DFT results

## θ-TaN(0001)-Ta termination, clean, etch step NF3(g) → 2 F (each on 3 Ta) + NF (on 3 Ta) (NF3 breaking its N-F bond), lateral cell area of 0.89 nm²
rev-vdW-DF2//r²SCAN+rVV10 results
remark: not checked against measurements; the surface is metastable, as it has a lower form
activation barrier in the reverse direction: 10.85 eV

## Si dangling bond bonded to two O atoms and one Si atom near the interface between SiO2 and Si(111), 1.4 Å into the amorphous SiO2 from interface 1, total charge 0, reaction: Si• + H2O → Si-OH + H
LC-ωPBE results
remark: one path at one site in one model; the bonds that change differ from those named; the released atom ends up bonded, not free; an end point may not be fully relaxed; the path dips below its end; only one step of a longer route, starting from an intermediate; not checked against measurements
energy of the transition state relative to the final state: 0.79 eV

## (111) surface of silicon with one Br atop every top-layer Si atom, etch step F(g) → F (on the site's own Si), with none of the surface's bonds parted (the first reaction of F• near the Si-Si back bond of (*Si)3SiBr), lateral cell area of 1.15 nm²
rev-vdW-DF2//r²SCAN+rVV10 results
remark: r2SCAN+rVV10 missed its lab check on barriers; a barrierless path may exist; another bond may react more easily; its electronic state is in doubt; semilocal DFT tends to lower or remove radicals' barriers; the etchant has already bound at the start; the saddle covers only part of the step; the saddle may be that of another motion
activation barrier in the reverse direction: 0.33 eV

## α-cristobalite SiO2(101) with 4.9 NH2 per nm², etch step (*O)3Si(NH2) + HF(g) + NH3(g) → (*O)2SiF(NH2) + *OH + NH3(g) (HF breaking the Si-O back bond, with NH3 as the proton's relay), 1.63 nm² cell
RPBE//r²SCAN+rVV10 results
remark: r2SCAN+rVV10 missed its lab check on barriers; the surface is metastable, as it has a lower form
transition-state energy relative to the adsorbed products: 0.12 eV

## SiO2 on Si0.75Ge0.25(110) with the in-plane lattice parameter of the Si0.75Ge0.25 fixed to that of Si, Si dangling bond (backed by three Si, a centre of the Pb family) near the interface, 0.7 Å into the Si0.75Ge0.25 from interface 2, total charge -1, reaction: Si-H → H in one of that atom's back bonds
HISS results
remark: one path at one site in one model; the end is hardly a minimum; a carrier stays in the bands, so the reacting atoms have another charge; the same calculation in HSE06 missed its lab check
energy of the transition state relative to the final state: 0.01 eV
ΔE_rxn: 2.14 eV

## clean GaSb(110) surface, reaction As(CH3)3(g) → As(CH3)2* + CH3* (dissociative adsorption; As(CH3)2 goes to the Sb atom and CH3 to the Ga atom) at two bonded surface atoms (bare Ga and bare Sb), 1.58 nm² slab cell
rev-vdW-DF2//r²SCAN+rVV10 results
remark: r2SCAN+rVV10 missed its lab check on barriers; a lower path may exist; one fragment hasn't reached its own site; other bonds change too
ΔE‡_rev: 0.03 eV

## O vacancy near the interface of monoclinic HfO2(001) on amorphous SiO2, 0.8 Å into the monoclinic HfO2 from interface 2, total charge 0, reaction: among the atoms of the O vacancy + H2, a step that forms Hf-H
r²SCAN+rVV10 results
remark: one path at one site in one model; a more direct path may be much lower; a doubtful saddle; no saddle lies above both ends; not checked against measurements
energy of the transition state relative to the final state: 1.66 eV

## otherwise H-passivated AlN(0001) slab with the 2×2 N-adatom structure, reaction OH* + H* → H2O(g) (recombinative desorption) at an adatom and the nearest rest atom (N-H and Al-OH), 1.00 nm² slab cell
HSE06-D3(BJ)//r²SCAN+rVV10 results
remark: r2SCAN+rVV10 missed its lab check on barriers; other bonds change too; the saddle may be that of another motion
barrier for the back reaction of the adsorbed products: 1.22 eV
E_a,overall incl. desorption (largest energy increase from any state to a later one): 4.24 eV

## intact Si–O bond close to the interface between amorphous SiO2 and the amorphous InGaZnO4 beneath it (model 2), 0.8 Å into the amorphous SiO2 from interface 2, total charge 0, reaction: Si-O + H2 → Si-H + H-O
r²SCAN+rVV10 results
remark: one path at one site in one model; the climb out of an intermediate well exceeds this barrier; more than one step, with one saddle converged; not checked against measurements
energy of the transition state relative to the final state: 0.29 eV

## otherwise clean Si0.5Ge0.5(001)-2×1, strained to the lattice of Si (−2.0%), reaction CH2* → CH* + H* (decomposition of an adsorbed fragment; the group's H moves to a surface Ge atom that is bonded to its site) bridging neighbouring atoms of two dimers in one row (Si and Si), 2.36 nm² cell
RPBE//r²SCAN+rVV10 results
remark: r2SCAN+rVV10 missed its lab check on barriers; a state with two lone dangling bonds may have a lower, spin-polarized form; may include a dimer's change of tilt; one random arrangement of the alloy; other bonds change too; the path was followed in a higher electronic state
ΔE‡_rev: 1.14 eV

## threefold-coordinated Ga atom with one dangling bond and three N neighbours, near the interface between SiO2 and GaN(1-100), 0.7 Å into the GaN from interface 2, total charge 0, reaction: Ga• + H2O → Ga-OH + H
r²SCAN+rVV10 results
remark: one path at one site in one model; a doubtful saddle; no saddle lies above both ends; not checked against measurements
energy of the transition state relative to the final state: 0.00 eV

## hydrogen-passivated Ge(100)-2×1 surface with one hydrogen atom on each dimer atom, etch step (*Ge)GeH3 + *Ge-H → *Ge + *Ge + GeH4(g) (GeH4 leaving, with a neighbour's H; once the site has reacted with 2 H2), periodic slab with a lateral area of 1.28 nm²
rev-vdW-DF2//r²SCAN+rVV10 results
remark: r2SCAN+rVV10 missed its lab check on barriers; may include the relief of strain in an etched pit
transition-state energy relative to the adsorbed products: 0.49 eV

## hydroxylated α-Al2O3(0001) with 15.3 bridging OH/nm², reaction O-AlMe2* + O3 → O-AlMe(OOOMe)* (oxidant's insertion; following O-H* + AlMe3 → O-AlMe2* + CH4; the grafted Al is bonded to one O and one OH of the surface), 1.37 nm² slab cell
rev-vdW-DF2//r²SCAN+rVV10 results
remark: not checked against measurements; a barrierless path may exist; a lower path may exist; a spin crossing wasn't calculated; its electronic state is in doubt; one determinant describes ozone poorly
ΔE‡_rev, largest rise from a minimum to a saddle: 2.31 eV

## SiO2 on Si0.5Ge0.5(001) with the in-plane lattice parameter of the Si0.5Ge0.5 fixed to that of Si, Si dangling bond (backed by two Si and one Ge, a centre of the Pb family) near the interface, 0.9 Å into the Si0.5Ge0.5 from interface 1, total charge 0, reaction: Si-H + H′2 → Si-H′ + HH′
HISS results
remark: one path at one site in one model; the products have a lower arrangement; the same calculation in HSE06 missed its lab check
energy of the transition state relative to the final state: 2.60 eV
ΔE_rxn: 0.10 eV

## bare m-HfO2(-111), reaction AlCl3 → AlCl2* + Cl* (dissociative adsorption), periodic cell with a 1.31 nm² cross section
r²SCAN+rVV10 results
remark: this method missed its lab check on barriers; a higher saddle may lie on the way; the saddle covers only a later part of the step; the saddle covers only part of the step
barrier ΔE‡ to the back reaction: 0.45 eV

## near-interface O vacancy in HfO2/SiO2/strained Si0.75Ge0.25(001) (in-plane lattice constant of Si), 0.3 Å into the Si0.75Ge0.25 from interface 1, the upper (001) face of Si0.75Ge0.25 against SiO2, total charge 0, reaction: Si-Si + H2S → Si-SH + H-Si
r²SCAN+rVV10 results
remark: one path at one site in one model; an end point may not be fully relaxed; more than one step, with one saddle converged; the path dips below its end; not checked against measurements
energy of the transition state relative to the final state: 0.20 eV

## an As dangling bond (backed by two Ga and one As) near the interface of Al2O3 on As-terminated GaAs(001), 1.2 Å into the GaAs from interface 1, the upper As-terminated (001) face of GaAs against Al2O3, total charge 0, reaction: As• + HF → As-F + H
r2SCAN results
remark: one path at one site in one model; the released atom ends up bonded, not free; an end point may not be fully relaxed; more than one step, with one saddle converged; not checked against measurements
energy of the transition state relative to the final state: 0.98 eV

## a regular O atom near the interface of amorphous Al2O3 on SnO(001), 3.8 Å into the amorphous Al2O3 from interface 2, total charge +1, reaction: O-H → H on another O, sought towards the channel's middle
HISS results
remark: one path at one site in one model; an end point may not be fully relaxed; the path dips below its end; not checked against measurements
energy of the transition state relative to the final state: 1.19 eV
ΔE_rxn: -0.17 eV

## oxygen vacancy (V_O) close to the interface between amorphous Hf0.5Zr0.5O2 and amorphous SiO2, 5.4 Å into the amorphous SiO2 from interface 1, total charge 0, reaction: Si-Si + H2 → Si-H + H-Si
HISS results
remark: one path at one site in one model; the products have a lower arrangement; not checked against measurements
energy of the transition state relative to the final state: 1.88 eV
ΔE_rxn: 1.63 eV

## bare InP(110), etch step COF2(g) → COF (on 1 P) + F (on 1 In) (COF2 breaking its C-F bond), 1.47 nm² cell
r²SCAN+rVV10 results
remark: not checked against measurements; the path starts from an adduct; the saddle covers only a later part of the step; the saddle covers only part of the step
activation barrier in the reverse direction: 0.42 eV

## dangling bond on a silicon atom with two nitrogen and one oxygen nearest neighbors, in the vicinity of the Si2N2O/Si(001) interface, 3.4 Å into the amorphous Si2N2O from interface 2, total charge 0, reaction: Si• + HF → Si-F + H
HISS results
remark: one path at one site in one model; the released atom ends up bonded, not free; an end point may not be fully relaxed; more than one step, with one saddle converged; not checked against measurements
energy of the transition state relative to the final state: 2.56 eV

## pristine monoclinic ZrO2(001), etch step *Zr + *OH + HBr(g) → *Zr-Br + H2O(g) (HBr turning OH into H2O; once the site has reacted with 1 HBr), periodic slab with a lateral area of 1.07 nm²
rev-vdW-DF2//r²SCAN+rVV10 results
remark: not checked against measurements; a lower path may exist; other bonds change too; the barrier may be largely the molecule's release from another site; the path doesn't form the gaseous product; the surface is metastable, as it has a lower form
transition-state energy relative to the adsorbed products: 1.54 eV
effective activation energy E_a,eff (largest rise from any state to any subsequent state, desorption included): 1.17 eV

## a Si dangling bond (backed by two N and one O) near the interface of Si4O5N2 on Si(001), 1.9 Å into the amorphous Si4O5N2 from interface 1, total charge 0, reaction: Si-H + H2S → Si-SH + H2
RPBE results
remark: one path at one site in one model; an end point may not be fully relaxed; the products have a lower arrangement; not checked against measurements
energy of the transition state relative to the final state: 1.90 eV
ΔE_rxn: 0.26 eV

## silicon dangling bond back-bonded to three carbon atoms near the interface of Al2O3 with the (0001) face of 4H-SiC, 0.9 Å into the 4H-SiC from interface 1, the Si face, (0001), of 4H-SiC against Al2O3, total charge +1, reaction: Si-H → bare Si + H in a nearby bond
HISS results
remark: one path at one site in one model; the end is hardly a minimum; the same calculation in HSE06 missed its lab check
energy of the transition state relative to the final state: 0.00 eV